First-principles data

LAK on r2SCAN geometries predicts that an In atom (bonded to 5 O; to 6 O without the defect; 2.66 Å from the defect) at an O vacancy holding one H (charge -1; as H on metal; the missing O was bonded to 3 In and 1 Ga; nearest metals Ga at 2.0 Å, Ga at 2.2 Å, In at 2.3 Å, In at 2.3 Å and In at 2.9 Å) in amorphous InGaZnO4 (remark: such values missed their lab check, which had only other elements; a learned potential made the glass; metals trap two of the electrons, and in HSE06 such forms are almost never as stable as charge +1; includes a lasting rearrangement of the glass) has a ¹¹⁵In nuclear quadrupole coupling constant (C_Q) of 246 MHz.